First-principles data

1. substitutional Mo on the Ni sublattice at the NiAl(110)/bcc Ta(110) coincidence interface, 1 solute per 0.70 nm², 2:3 surface unit cell match, twist angle 0°, Ta strain 0.1% and 0.1%: r2SCAN (remark: not checked against measurements; an idealized interface, with no sites tried inside the Ta; the conductor would break within itself first) surface segregation energy of the solute from a substitutional site in bulk NiAl to the Ta fracture surface, negative when segregation is favorable 0.44 eV